First-principles data

When the reaction Si-O + H2S → Si-SH + H-O of one molecule with one Si-O bond in borophosphosilicate glass with three B and two P to 14 Si (modelled as Si28B6P4O75) (at one 1.66 Å bond picked for a low transition state, with the attacked Si bonded to 4 O, and the leaving O to 1 P and 1 Si at an angle of 123° to the bond) is calculated with PBE0-D3(BJ) on r2SCAN+rVV10 geometries (remark: barely checked against measurements; the glass is a bond-switching model; other bonds change too; probably about 0.2 eV too low, to judge by coupled cluster on molecules), the activation barrier (from the molecule's lowest state beside the bond) is 1.25 eV.
We ran r²SCAN on an In atom (bonded to 5 O; to 6 O without the defect; 2.18 Å from the defect) at an O vacancy (charge 0; the missing O was bonded to 3 In and 1 Zn; nearest metals In at 2.2 Å, In at 2.3 Å, Zn at 2.4 Å, Zn at 3.2 Å and Zn at 3.2 Å) in amorphous mixed oxide of indium, gallium and zinc in the atomic proportions 2:1:3 (remark: not checked against measurements; a learned potential made the glass; it may ionize in a larger cell; includes a lasting rearrangement of the glass; with the core hole its sign may differ) and found that its initial-state In 1s binding-energy shift (relative to its element's mean in the defect-free film) is 0.20 eV and its initial-state In 1s binding-energy shift (relative to the same atom without the defect) is 0.42 eV.
When the reaction Si(hfac)3* + Hhfac(g) → Si(hfac)4* + H* (on O) at a top Si atom (originally bonded to 4 O) on a-SiO2 carrying 1.4 free OH nm⁻² (surface area of 1.45 nm² per cell) is calculated with rev-vdW-DF2//r2SCAN+rVV10 (remark: not checked against measurements; a state is an ion pair, not a neutral adsorbed molecule; a state may be metastable; another Si also takes a fifth neighbour, which the equation doesn't show; crowded by its periodic images; one patch of a glass that a learned potential made; the site is in a strained three-membered ring; the surface is metastable, as it has a lower form), the reaction energy of the ligand's uptake is 0.22 eV.
We ran HSE06 ΔSCF on r2SCAN+rVV10 geometries on a surface Zr atom (bonded to 6 O, and to C of the adsorbate; 1.2 Å below the adsorbate-free surface's top heavy atom) beside intact adsorbed MgCp2 on OH-terminated m-ZrO2(-111) (4.5 bridging OH nm⁻²) (coverage 0.75 × 10¹⁴ cm⁻²) (remark: its lab check passed, but had no case like this; partly dissociated, with a bond stretched by over 18%; its calibration, in a metal, may not carry over; a bond of the surface opens; less sure, as electrons probably drifted into a level that the hole pulls down; less sure for a transition metal in a compound) and found that its core-level Zr 3d5/2 binding energy (from the vacuum level of the adsorbate-free surface, calibrated to one measured line) is 186.24 eV.
When the bond-breaking step SiH(CH3)3* → Si(CH3)3* + H* on silicon-precovered iridium (111), 7.8 Si nm⁻² (in-plane cell area 1.03 nm²) is calculated with optB88-vdW//rev-vdW-DF2 (remark: the same calculation in rev-vdW-DF2 missed its lab check on clean surfaces' barriers; the clean surface's value is doubtful), the energy of the transition state less that on the clean surface, both relative to the gas is 0.24 eV.
We ran LAK on r2SCAN geometries on an In atom (with a share of the trapped electrons; neighbours O at 2.07, 2.17, 2.21 and 2.59 Å; nearest metal In at 2.76 Å; 4.67 Å from the defect) at interstitial H (charge -1; as a hydroxyl; nearest metals Ga at 2.5 Å, In at 2.5 Å, In at 2.9 Å, In at 2.9 Å and Ga at 2.9 Å) in amorphous In-Ga oxide (In:Ga = 2:1) (remark: such values missed their lab check, which had only other elements; a learned potential made the glass; metals trap two of the electrons, and in HSE06 such forms are almost never as stable as charge +1; includes a lasting rearrangement of the glass) and found that its quadrupole coupling C_Q of ¹¹⁵In is -378 MHz and its field-gradient asymmetry η is 0.58.
When interstitial H at the coincidence interface of Si-terminated CoSi2(111) with β-Si3N4(0001) (area per solute 0.49 nm², supercell with 4:1 surface cells, rotation angle 0°, in-plane strains in Si3N4 of -1.2% and -1.2%) is calculated with GGA-PBEsol (remark: the same calculation in r2SCAN missed its lab check; an idealized interface, with no sites tried inside the Si3N4; depends on the coverage, as the cell is narrow; the fracture surfaces are metastable; holds only for this coverage, as the guest rebuilds the face; includes a transfer of charge that parted faces wouldn't have), the Rice-Wang change in the work of separation per solute atom (negative if embrittling) (solute on the Si3N4 fracture surface) is -0.55 eV.
We ran LDA on Sc,H-codoped polar orthorhombic Hf0.5Zr0.5O2 (Pca2₁) with Sc on 6.25% of cation sites and H on 3.12% of anion sites (zero external stress, single Hf15Zr15Sc2O62H2 SQS cell, concerted ferroelectric switching by O migration across the cation layers via Pbcm) (remark: the same calculation in r2SCAN+rVV10 missed its lab check; real films switch at far lower fields) and found that its intrinsic coercive field from the path's steepest slope (forward) is 15.7 MV/cm and its intrinsic coercive field from the path's steepest slope (backward) is 15.6 MV/cm.